{"compound": "H_i in the interfacial region of SiO₂ on Si(001)", "system": "1.2 Å into Si, measured from interface 1, 2 Si bonds (q = +1), 1 Si bonds (q = -1)", "method": "DFT-r2SCAN", "remark": "one site in one model; a metastable level in HSE06; the same calculation in HSE06 missed its lab check", "transition level above valence band of Si (+1/0) [eV]": 0.50, "transition level above valence band of Si (0/-1) [eV]": 0.42}
{"compound": "P_Si + H near the Si₃N₄/Si(001) interface", "system": "d_int = 1.2 Å (in Si, from interface #1)", "method": "DFT-r2SCAN", "remark": "one site in one model; one charge is only metastable; the same calculation in HSE06 missed its lab check", "transition level above valence band of Si (+2/0) [eV]": -0.04, "transition level above valence band of Si (+1/0) [eV]": -0.24}
{"compound": "a Si vacancy near the interface of HfO2/SiO2 on Si(110)", "system": "2.7 Å into the Si from interface 4, the lower (110) face of Si against SiO2, at a site bonded to 4 Si", "method": "DFT-r2SCAN", "remark": "one site in one model; a nearby site is lower; a lower state of another sort isn't counted; the same calculation in HSE06 missed its lab check", "transition level above valence band of Si (0/-1) [eV]": 0.47}
{"compound": "a Si vacancy near the interface of Si2N2O on Si(001)", "system": "3.5 Å into the Si from interface 2, at a site bonded to 4 Si", "method": "TASK", "remark": "one site in one model; a nearby site is lower; a lower state of another sort isn't counted; includes a wider rearrangement of the stack; its rebonding leaves an atom further out short of a bond; not converged with the cell's size; the same calculation in HSE06 missed its lab check", "transition level above valence band of Si (+1/0) [eV]": 0.25}